First-principles data

HSE06 gives trigonal Bi₂Ga₂GeTe₇ [P-3m1] (using the GeBi₂Sb₂Te₇ cell parameters) a calculated energy band gap of 0.00 eV.
HSEsol gives a two-dimensional structure of ordered In₀.₅Ga₀.₅S a calculated energy band gap of 2.60 eV.